Computed values

Cl at the Σ7 (21$\bar{3}$0)[0001] symmetric tilt grain boundary in hcp Ru (Ru-site substitution, solute areal density 1.64 nm⁻²) was studied in DFT-r2SCAN, where its nearest-neighbor Cl-Ru distance (shortest) equals 2.23 Å, its Cl solute Bader net charge equals -0.54 e and its Δδ$_{n}$ (normal expansion, relative to clean GB) equals -0.01 Å.